Simulation summary

PBEsol run on otavite (CdCO₃) (space group R-3c) finished: Debye temperature from elastic constants = 388.7 K
PET-OMAD-S (machine-learned potential) run on rocksalt CsCl (space group Fm-3m) finished: Debye temperature from elastic constants = 133.8 K [observed: CsCl (Pm-3m): Debye temperature 175 K (from measurements near half the Debye temperature)]
PBEsol run on wurtzite ZnTe (space group P63mc), at 3 GPa finished: Debye temperature from elastic constants = 221.3 K [observed: ZnTe (F-43m) at ambient pressure: Debye temperature 223 K]
r2SCAN run on hexagonal ZrTaN₂ (space group P-6m2) finished: Debye temperature from elastic constants = 585.9 K
PBEsol run on hexagonal TaVN₂ (space group P-6m2) finished: Debye temperature from elastic constants = 669.4 K
PBEsol run on tetragonal MgZn₂S₂Se (space group I-4m2) finished: Debye temperature from elastic constants = 312.4 K
PBEsol run on hexagonal YC₂ (space group P6/mmm) finished: Debye temperature from elastic constants = 652.2 K
PBEsol run on 4H-Ge, initial structure: P63/mmc finished: Debye temperature from elastic constants = 340.6 K [observed: Ge (diamond cubic, Fd-3m): Debye temperature 378 K (calorimetric, from low-temperature heat capacity)]
PBEsol run on tetragonal Cd₂STe (space group P-4m2) finished: Debye temperature from elastic constants = 179.8 K
PBEsol run on Ag3In (space group Pmm2) finished: Debye temperature from elastic constants = 199.2 K
PET-OMAD-S (machine-learned potential) run on cubic CaPb₃ (space group Pm-3m) finished: Debye temperature from elastic constants = 137.5 K
PBE run on TiMo2 (space group I4/mmm) finished: Debye temperature from elastic constants = 425.9 K
PBEsol run on WIr2Cu (space group P4/mmm) finished: Debye temperature from elastic constants = 376.6 K
PBEsol run on tetragonal TaNbMo₂ (space group P4/mmm) finished: Debye temperature from elastic constants = 362.8 K
PBEsol run on LaScO3 (space group P-6m2) finished: Debye temperature from elastic constants = 378.8 K
PBE run on tetragonal RuCoAl₂ (space group P4/mmm) finished: Debye temperature from elastic constants = 558.4 K
LAK run on tetragonal YGaN₂ (space group P-4m2) finished: Debye temperature from elastic constants = 370.1 K
PBEsol run on NaInSe2 (space group R-3m) finished: Debye temperature from elastic constants = 253.7 K
PBEsol run on tetragonal Si₂GeSn (space group P-4m2), -1.5% (001) biaxial strain finished: Debye temperature from elastic constants = 375.4 K
PBEsol run on γ-TiAl finished: Debye temperature from elastic constants = 559.1 K
PBEsol run on ScInGaN3 (space group P3m1) finished: Debye temperature from elastic constants = 584.8 K
PBEsol run on tetragonal CoNiSn₂ (space group P4/mmm) finished: Debye temperature from elastic constants = 206.3 K
r2SCAN run on HfZrBSi (space group P4/mmm) finished: Debye temperature from elastic constants = 405.5 K
PBEsol run on hexagonal TaVC₂ (space group P-6m2) finished: Debye temperature from elastic constants = 534.9 K